DFT results

clean TiN(100), reaction LaCp3 → C15H14La* + H* (by C-H scission, on the surface's metal atoms; LaCp3 = tris(cyclopentadienyl)lanthanum) at a full inhibitor layer of aniline (bound by aniline → C6H6N* + ½ H2; 4.5 per nm²), less one molecule per cell,, 1.78 nm² surface unit cell by rev-vdW-DF2//r²SCAN+rVV10 (remark: not checked against measurements; other bonds change too) -> reaction energy to the adsorbed products, relative to the separated reactants 0.22 eV
clean (111) face of CoSi$_2$ exposing a Si-Co-Si triple layer, reaction [C6H5N]H* + Hf(NMe2)4 → [C6H5N]Hf(NMe2)3* + HNMe2 (Hf(NMe2)4 = tetrakis(dimethylamido)hafnium) at a full inhibitor layer of aniline (bound by aniline → C6H6N* + H*; 3.6 per nm²), less one molecule per cell,, 1.10 nm² surface unit cell by r²SCAN+rVV10 (remark: not checked against measurements) -> ΔE$_r$ for non-interacting reactants going to non-interacting products 0.03 eV
bare copper(110), reaction [C6H6N]* + HfCl4 → Cl* + [C6H6N]HfCl3* at a full inhibitor layer of aniline (bound by aniline → C6H6N* + ½ H2; 3.7 per nm²), 1.08 nm² surface unit cell by rev-vdW-DF2//r²SCAN+rVV10 (remark: not checked against measurements) -> reaction energy to the adsorbed products, relative to the separated reactants -0.39 eV
(110)-oriented Mo with a (2×1) superstructure of O in threefold hollows (one O per two surface Mo atoms), reaction MoO2Cl2 → MoO2Cl* + Cl* at a full inhibitor layer of (dimethylamino)trimethylsilane (bound by SiMe3(NMe2) → SiC3H9* + C2H6N*; 1.1 per nm²), less one molecule per cell,, 1.82 nm² surface unit cell by rev-vdW-DF2//r²SCAN+rVV10 (remark: not checked against measurements) -> reaction energy to the adsorbed products, relative to the separated reactants -2.23 eV
wurtzite CoO(0001) with 5.7 bridging OH per nm² (a model of native cobalt oxide), reaction O-H* + Hf(NO3)4 → O-Hf(NO3)3* + HNO3, 1.40 nm² surface unit cell by HSE06-D3(BJ)//r²SCAN+rVV10 (remark: not checked against measurements) -> reaction energy to the adsorbed products, relative to the separated reactants -1.44 eV, ΔE$_r$ for non-interacting reactants going to non-interacting products -1.42 eV, desorption energy of the gaseous by-product 0.03 eV
amorphous HfO2 with 6.7 OH per nm², reaction [C4H9S]* + HfCpCl3 → Cl* + [C4H9S]Hf(C5H5)Cl2 (HfCpCl3 = trichloro(cyclopentadienyl)hafnium) at a full inhibitor layer of butanethiol (bound by BuSH + OH* → C4H9S* + H2O; 3.3 per nm²), less one molecule per cell,, 1.19 nm² cell by ωB97M-V//r²SCAN+rVV10 (remark: not checked against measurements; one patch of a glass that a learned potential made) -> ΔE$_r$ for non-interacting reactants going to non-interacting products 0.60 eV
dried amorphous SiO$_2$ with 1.4 × 10¹⁴ free OH/cm² and strained, exposed surface Si, reaction O-H* + Hf(MeCp)2Me(OMe) → O-Hf(MeCp)2Me* + MeOH (Hf(MeCp)2Me(OMe) = methoxo(methyl)bis(methylcyclopentadienyl)hafnium), 1.45 nm² surface unit cell by ωB97M-V//r²SCAN+rVV10 (remark: not checked against measurements; one patch of a glass that a learned potential made; the slab has a lower form) -> ΔE$_r$ for non-interacting reactants going to non-interacting products -1.03 eV
bare Ru(0001), reaction RuO4 → RuO3* + O* at a full inhibitor layer of (dimethylamino)dimethyl(octyl)silane (bound by SiMe2(nOct)(NMe2) → SiC12H28N* + ½ H2; 1.9 per nm²), 1.57 nm² cell by r²SCAN+rVV10 (remark: not checked against measurements) -> reaction energy to the adsorbed products, relative to the separated reactants -5.48 eV
amorphous Ta$_2$O$_5$ surface with an OH density of 4.7 nm⁻², reaction Ru(PhEt)(Et-chd) → RuC8H12* + C8H10* (and then C8H10 leaves to the gas; Ru(PhEt)(Et-chd) = (1-ethyl-1,4-cyclohexadiene)(ethylbenzene)ruthenium), 1.27 nm² surface unit cell by HSE06-D3(BJ)//r²SCAN+rVV10 (remark: not checked against measurements; one patch of a glass that a learned potential made; the slab has a lower form) -> reaction energy to the adsorbed products relative to the separated reactants (annealed surface) -0.54 eV, ΔE$_r$ for non-interacting reactants going to non-interacting products, with the surface annealed 0.32 eV, desorption energy of the gaseous by-product 0.87 eV
hydroxylated wurtzite ZnO(0001), with 5.6 bridging OH per nm², reaction [C4H9S]* + MoO2Cl2 → Cl* + [C4H9S]MoO2Cl at a full inhibitor layer of butanethiol (bound by BuSH + OH* → C4H9S* + H2O; 5.5 per nm²), less one molecule per cell,, 1.44 nm² cell by rev-vdW-DF2//r²SCAN+rVV10 (remark: not checked against measurements; in the adsorbed product the ligand only bridges to the surface; other bonds change too; the polar slab has an unscreened field) -> reaction energy to the adsorbed products, relative to the separated reactants -0.38 eV
clean NiAl(110), reaction MoOCl4 → MoOCl3* + Cl*, 0.92 nm² surface unit cell by rev-vdW-DF2//r²SCAN+rVV10 (remark: not checked against measurements) -> reaction energy to the adsorbed products, relative to the separated reactants -3.03 eV
amorphous Al$_2$O$_3$ at an OH density of 7.2 per nm² with adsorbed Ru(chd)(CO)$_2$*, formed by loss of CO from Ru(chd)(CO)$_3$, reaction Ru(chd)(CO)2* + H2 → Ru(chd)(CO)2(H2) (which leaves the surface), 1.11 nm² surface unit cell by r²SCAN+rVV10 (remark: not checked against measurements; one patch of a glass that a learned potential made; the slab has a lower form) -> reaction energy to the adsorbed products, relative to the separated reactants 0.07 eV, ΔE$_r$ for non-interacting reactants going to non-interacting products 0.87 eV, desorption energy of the gaseous by-product 0.80 eV
distorted bare cubic TaN(100) surface, reaction C2H3O2* + H2 → AcOH + H* at a full inhibitor layer of acetic acid (bound by AcOH → C2H3O2* + ½ H2; 5.2 per nm²), 1.54 nm² surface unit cell by RPBE//r²SCAN+rVV10 (remark: r2SCAN+rVV10 missed its lab check on layers' densities and losses; the ideal slab's distortion is peculiar to this cell) -> reaction energy to the adsorbed products, relative to the separated reactants 1.15 eV
amorphous TiO$_2$ surface with an OH density of 4.1 nm⁻², reaction Ru(acac)2(CO)2 → RuC12H14O6* (in which its C bonds to the surface's O; Ru(acac)2(CO)2 = bis(acetylacetonato)dicarbonylruthenium), 1.46 nm² surface unit cell by ωB97M-V//r²SCAN+rVV10 (remark: not checked against measurements; one patch of a glass that a learned potential made) -> reaction energy to the adsorbed products, relative to the separated reactants -0.47 eV
bare tungsten(110), reaction C3H4F3S* → C3H4F3* + S* at a full inhibitor layer of CF3C2H4SH (bound by CF3C2H4SH → C3H4SF3* + ½ H2; 6.1 per nm²), 1.48 nm² surface unit cell by RPBE//r²SCAN+rVV10 (remark: r2SCAN+rVV10 missed its lab check on layers' densities and losses; the products may lie far above their lowest places) -> reaction energy excluding product desorption 0.05 eV
OH-terminated 4H-SiC(0001) (one OH per surface Si atom), reaction O-H* + Hf(NEtMe)4 → O-Hf(NEtMe)3* + HNEtMe (Hf(NEtMe)4 = tetrakis(ethylmethylamido)hafnium), 1.80 nm² surface unit cell by rev-vdW-DF2//r²SCAN+rVV10 (remark: not checked against measurements; on the hexagonally stacked one of this polytype's two terraces) -> ΔE$_r$ for non-interacting reactants going to non-interacting products -1.23 eV, ΔE$_r$ for non-interacting reactants going to non-interacting products, with the surface annealed -1.63 eV
Si(100)-(2×1), with one H on each dimer atom, carrying the product of RuO4 → RuO3* + O* (with further changes of bonds, opening one of the surface's Si-Si bonds, with one of its O inserted into a bond of the surface), reaction RuO(μ-O)2* + H2 → RuH(OH)(μ-O)2*, 1.18 nm² surface unit cell by HSE06-D3(BJ)//r²SCAN+rVV10 (remark: not checked against measurements; other bonds change too; the precursor's own reaction is doubtful; the reference surface relaxed to a lower form; the surface rearranged as it relaxed) -> reaction energy to the adsorbed products, relative to the separated reactants -1.64 eV
H/Ge(100)-(2×1) at one H per dimer atom, reaction Ge-H* + MoOCl4 → Ge-MoOCl3* + HCl, 1.28 nm² surface unit cell by optB88-vdW//r²SCAN+rVV10 (remark: not checked against measurements) -> reaction energy to the adsorbed products, relative to the separated reactants -0.64 eV, ΔE$_r$ for non-interacting reactants going to non-interacting products -0.37 eV, desorption energy of the gaseous by-product 0.27 eV
bare cobalt(0001), reaction [C2H5O]* + MoCl5 → Cl* + [C2H5O]MoCl4* at a full inhibitor layer of ethanol (bound by EtOH → C2H5O* + ½ H2; 5.4 per nm²), less one molecule per cell,, 1.47 nm² surface unit cell by rev-vdW-DF2//r²SCAN+rVV10 (remark: not checked against measurements; the reference layer relaxed to a lower form) -> ΔE$_r$ for non-interacting reactants going to non-interacting products -0.66 eV
bare tantalum(110), reaction RuO4 → Ru* + O* + O* + O* + O* (in which further bonds part too), 1.23 nm² surface unit cell by RPBE//r²SCAN+rVV10 (remark: not checked against measurements; other bonds change too) -> reaction energy to the adsorbed products, relative to the separated reactants -13.56 eV
hydroxylated hexagonal La2O3(0001), with 10.0 OH per nm², reaction Hf(NMe2)4 → Hf(NMe2)3* + NMe2* (Hf(NMe2)4 = tetrakis(dimethylamido)hafnium), 1.20 nm² cell by rev-vdW-DF2//r²SCAN+rVV10 (remark: not checked against measurements; the slab has a lower form; the surface has many forms, and lower ones may exist) -> reaction energy to the adsorbed products, relative to the separated reactants -1.12 eV
bare platinum(111), reaction Ru(tmm)(CO)3 → C7H5O3Ru* + H* (by C-H scission; Ru(tmm)(CO)3 = tricarbonyl(trimethylenemethane)ruthenium) at a full inhibitor layer of butylphosphonic acid (bound by BuPO3H2 → PC4H10O3* + ½ H2; 4.8 per nm²), less one molecule per cell,, 1.67 nm² surface unit cell by rev-vdW-DF2//r²SCAN+rVV10 (remark: not checked against measurements; the reference layer relaxed to a lower form) -> reaction energy to the adsorbed products, relative to the separated reactants -0.71 eV
clean (001) surface of C54-TiSi$_2$, reaction MoCl5 → MoCl4* + Cl* at a full inhibitor layer of ethanol (bound by EtOH → C2H5O* + H*; 5.1 per nm²), less one molecule per cell,, 1.57 nm² surface unit cell by rev-vdW-DF2//r²SCAN+rVV10 (remark: not checked against measurements; the inhibitors move aside, over an unknown barrier; the slab has a lower form) -> reaction energy to the adsorbed products, relative to the separated reactants -2.74 eV
bare Ir(111), reaction MoO2Cl2 → MoO2Cl* + Cl* at a full inhibitor layer of butanethiol (bound by BuSH → C4H9S* + ½ H2; 5.7 per nm²), less one molecule per cell,, 1.59 nm² cell by optB88-vdW//r²SCAN+rVV10 (remark: not checked against measurements) -> reaction energy to the adsorbed products, relative to the separated reactants -1.67 eV